Computed values

DFT (PBE) gives a Ru3NbTa2(110) slab [P4/mmm] (8.7 Å slab) a surface energy γ of 2.2 J/m^2. PET-OMat-S (machine-learned potential) gives a B20 CoSi(001) slab [P213] (8.8 Å slab) a surface energy γ of 1.9 J/m^2. MACE-MPA-0+D3(BJ) (machine-learned potential) predicts that a CrYO3(100) slab [Pnma] (5.5 Å slab) (remark: not the ground state) has a surface energy γ of 1.8 J/m^2. r2SCAN meta-GGA gives a CrMo2(110) slab [I4/mmm] (4.3 Å slab) (remark: doubtful: it includes the strain energy of another functional's geometry) a surface energy γ of 2.9 J/m^2. DFT (PBE) gives a PtHfSi(110) slab [F-43m] (6.5 Å slab) a surface energy γ of 2.1 J/m^2. PET-OMAD-S+D3(BJ) (machine-learned potential) predicts that a β-AlGaO3(100) slab (5.8 Å slab) has a surface energy γ of 1.0 J/m^2. DFT (PBEsol) gives a fluorite-type CoSi2(111) slab (9.2 Å slab) a surface energy γ of 1.8 J/m^2. r2SCAN meta-GGA gives an AlCuAg(100) slab [I4mm] (4.7 Å slab) a surface energy γ of 1.4 J/m^2. r2SCAN meta-GGA predicts that the (010) surface of LuTaO4 [Pc] (15.1 Å film) has a surface energy γ of 1.1 J/m^2. DFT (PBEsol) predicts that a TiSi(110) slab [Fm-3m] (7.1 Å slab) has a surface energy γ of 2.2 J/m^2. PET-MAD-S 1.6 (machine-learned potential) predicts that a Ge3C(11-20) slab [P3m1] (8.9 Å slab) has a surface energy γ of 0.6 J/m^2. DFT-LDA gives a PdPtSi2(010) slab [Pmc21] (18.2 Å slab) (remark: doubtful: it includes the strain energy of another functional's geometry) a surface energy γ of 2.4 J/m^2. BLYP predicts that an Al4W(110) slab [I4/m] (13.9 Å slab) (remark: doubtful: it includes the strain energy of another functional's geometry) has a surface energy γ of 1.1 J/m^2. MACE-MPA-0 (machine-learned potential) gives the (11-20) surface of TiNiSi4 [R-3m] (7.3 Å film) a surface energy γ of 1.5 J/m^2. DFT (PBEsol) predicts that a Mn2Ba2OSe2F2(100) slab [I4/mmm] (8.5 Å slab) has a surface energy γ of 0.6 J/m^2. DFT (PBE) gives a polar orthorhombic HfO2(100) slab [Pca21] (7.8 Å slab) (remark: doubtful: it includes the strain energy of another functional's geometry) a surface energy γ of 1.3 J/m^2.